- VFeO₃ (C2/m, monoclinic): r²SCAN shear elastic modulus 42 GPa, modulus of elasticity 117 GPa
- Fe₂O₅P (Pnma, orthorhombic): r2SCAN+U shear elastic modulus 52 GPa, modulus of elasticity 138 GPa